Calculated properties

| Compound | Theory | Electron effective mass [m_0] |
|---|---|---|
| chalcopyrite InAlAs2 | r²SCAN+rVV10 | 0.09 |